Compound, Method, Remark, Cahill-Pohl minimum thermal conductivity at 300 K [W/(m K)], Cahill-Pohl minimum thermal conductivity at high temperature [W/(m K)], Longitudinal speed of sound [km/s], Transverse speed of sound [km/s]
amorphous 22.7Y2O3·40.5HfO2·36.8ZrO2, r2SCAN+rVV10, a learned potential made the glass, 0.96, 1.1, 5.38, 2.75